Calculated properties

According to r2SCAN ΔSCF on HSE06+D3(BJ) geometries, a Se atom (bonded to 3 W at 2.49 to 2.50 Å; 3.5 Å from the defect's centre; 1.4 Å into the monolayer WSe2 from the other interface) at a Se vacancy (charge 0; 1.6 Å into the monolayer WSe2 from the interface) in a stack of amorphous HfO2/monolayer WSe2 stack (remark: atoms' shifts narrowly missed their lab check; one small model of the interface) has a Se 3d core-level shift vs. the average line in pristine monolayer WSe2 of -0.14 eV.